Simulation summary

AgZnPO$_4$ (I-4), +1.6% biaxial strain in the (001) plane by PBEsol+U → lowest optical phonon at the zone centre (negative if imaginary) 67.63 cm⁻¹, mean electronic relative permittivity 3.162, long-wavelength refractive index (mean over directions) 1.778, birefringence (extraordinary less ordinary index) -0.024